Calculated properties

crystal  space group  system  theory  remark  result  measured
YPtZn  I4mm  -  LDA  -  density of states within about 0.4 eV of the Fermi energy 0.409 states/eV per atom  -
Fe3Sn  Fm-3m  (110) surface, 4.2 Å film  MACE-MPA-0 (machine-learned potential)  -  surface energy 1.24 J/m^2  -
ordered W₀.₅Mo₀.₅Te₂  P6̄m2  neutral interstitial F (Fᵢ), 24-atom cell, from the pure elements  rev-vdW-DF2  -  E_form -1.14 eV  -
hexagonal ZnTe  P6₃mc  -  r2SCAN+D3(BJ)  doubtful: it includes the strain energy of another functional's geometry  E_form -0.53 eV/atom  ZnTe (zincblende (B3), F-43m): formation enthalpy = -120 kJ/mol (298 K)
TiMoN₂  P6̄m2  Bi incorporated on the Ti sublattice (Bi_Ti), 1 in 9  PBEsol  -  energy of substitution 7.21 eV  -
GeSe  -  Al incorporated on the Ge sublattice (Al_Ge) in a sheet, 25% Al  PBEsol  -  z_max − z_min of the atomic positions 2.785 Å; average distance from the dopant site to its 3 nearest neighbors 2.667 Å; per-atom area change ΔA/A0 -3.284 %  -
HfMoN₂(112̄0) surface  P6̄m2  8.8 Å film  AM05  -  density of states within about 0.2 eV of the Fermi energy 0.440 states/eV per atom  -
ordered Ga₀.₄Al₀.₆As₀.₆Sb₀.₄  Cm  -  PBE  -  lattice parameter a 21.85 Å; b 4.206 Å; c-axis lattice parameter 5.913 Å; crystal density 4.370 g/cc; average nearest-neighbor distance 2.521 Å; β angle of the conventional unit cell 105.6 degrees  -